Formula	System	Theory	Remark	Result
reaction Zr(C2H5)I3* → ZrI3* + C2H5* on Al-terminated D0₂₃-ZrAl3(110)	-	RPBE//rev-vdW-DF2	this method puts whole depositions too far uphill	reaction energy with each species adsorbed separately -0.09 eV
elementary step SiBrCH3* + * → CH3* + SiBr* on W(110)	-	r2SCAN+rVV10//rev-vdW-DF2	not checked against measurements	reaction energy with each species adsorbed separately -3.86 eV
reaction of adsorbed Mo(acac)2 with adsorbed O to Mo(acac)* + CH3C(O)2CHC(CH3)O* on Mo(111)	acac: acetylacetonate	RPBE//rev-vdW-DF2	this method puts whole depositions too far uphill	reaction energy with each species adsorbed separately 0.42 eV
elementary step CH3NNH* + * → CH3NN* + H* on Pt(111)	-	r2SCAN+rVV10//rev-vdW-DF2	not checked against measurements	reaction energy with each species adsorbed separately -0.36 eV
(101) face of α-cristobalite (SiO2) bearing 4.9 single silanols (≡Si–OH) per square nanometre	reaction Mg-O-H* + ZrCl4 → Mg-O-ZrCl3* + HCl (next cycle's ligand exchange; following O-H* + MgCp2 → O-Mg(C5H5)* + CpH and then O-Mg(C5H5)* + H2O → O-Mg(OH)* + CpH; the grafted Mg is bonded to two O and one OH of the surface), in-plane supercell area of 1.63 nm²	r2SCAN+rVV10	not checked against measurements; the reference surface relaxed to a lower form; the starting fragment isn't quite the equation's; the surface rearranged as it relaxed	reaction energy with reactants and products at infinite separation -0.30 eV
SiF2N(CH3)2* dissociation into N(CH3)2* and SiF2* on the Co/Si-terminated CoSi2(110) surface	-	optB88-vdW//rev-vdW-DF2	not checked against measurements	reaction energy with each species adsorbed separately 0.19 eV
SiH3Cl* dissociating to SiH3* + Cl* on Co/Si-terminated CoSi(100) at 0.6 iPr-dad/nm²	1.56 nm² cell, iPr-dad: 1,4-diisopropyl-1,4-diazabutadiene	optB88-vdW//rev-vdW-DF2	not checked against measurements; it may split as it lands	reaction energy with each species adsorbed separately -0.14 eV
elementary step CH2CH* → C2H2* + H* at the Si/Ti-terminated (0001) surface of Ti5Si3	-	rev-vdW-DF2	not checked against measurements; the program warned about an electronic state	reaction energy with each species adsorbed separately -1.89 eV
bare β-Ga2O3(010)	ligand transfer O* + NbCl5 → O-NbCl4* + Cl*, which hands Cl to a top Ga atom (originally bonded to 3 O), 1.37 nm² cell	r2SCAN+rVV10	not checked against measurements; includes a rearrangement of the surface; the surface is metastable, as it has a lower form	energy of the product relative to the separated reactants -4.48 eV
reaction Hdmap* → dmap* + H* on Al-terminated NiAl(100)	Hdmap: 1-dimethylamino-2-propanol, dmap: 1-dimethylamino-2-propoxide	r2SCAN+rVV10//rev-vdW-DF2	not checked against measurements	reaction energy with each species adsorbed separately -1.66 eV
step in which adsorbed AlH(CH3)2 and adsorbed RuF5 react to give adsorbed AlH(CH3)2F and adsorbed RuF4 on Al/Ru-terminated RuAl(110)	-	r2SCAN+rVV10//rev-vdW-DF2	this method puts whole depositions too far uphill; the energy of spin polarization is rev-vdW-DF2's; the slab's lower magnetic state isn't used	reaction energy with each species adsorbed separately -0.99 eV
elementary step CH3CCH* → CH2CCH* + H* at the Hf/N-terminated (100) surface of HfN	-	RPBE//rev-vdW-DF2	not checked against measurements	reaction energy with each species adsorbed separately -0.09 eV
Ta(110) with 7.3 F per nm² on its terrace	etch step *TaO + *F → TaOF(g) (the Ta is an adatom, and takes F from the terrace), 1.23 nm² cell	RPBE//r2SCAN+rVV10	not checked against measurements	E_rxn to the isolated products 3.72 eV; reaction energy to the adsorbed products, before desorption -0.13 eV; product desorption energy 3.85 eV; reaction energy to the adsorbed product in its lowest form found -0.50 eV; desorption energy of the gas-phase product from its most stable adsorbed configuration found 4.22 eV
reaction HfCp2Cl2* → Hf(cyclo[CCHCHCHCH])CpCl2* + H* on Si-terminated HfSi(210) (axes b < c < a)	-	r2SCAN+rVV10//rev-vdW-DF2	this method puts whole depositions too far uphill; an adsorbate's ring lies on the surface, and has nearly left its metal	reaction energy with each species adsorbed separately 0.01 eV
α-AlF3(01-12) at its fivefold site	ligand transfer F* + SiCl3(CH3) → Cl* + SiFCl2(CH3), which hands Cl to a top Al atom (originally bonded to 5 F), 1.92 nm² cell	ωB97M-V//r2SCAN+rVV10	not checked against measurements; the ligand ends on another atom	ΔE (separated reactants → separated products) -0.19 eV; product desorption energy 0.64 eV
amorphous GeSe2 network	reaction Ge-Se + HF → Ge-F + H-Se of one molecule with one Ge-Se bond, attack on the Ge of an GeSe2 unit at one 2.56 Å bond chosen for a low saddle point, leaving Se shared by 2 Ge with a bridging angle of 111°	r2SCAN on r2SCAN+rVV10 geometries	the same calculation in r2SCAN+rVV10 missed its lab check on reaction energies; a learned potential made the glass	product-state energy with the free molecule plus empty glass as the zero of energy (negative = more stable) -0.11 eV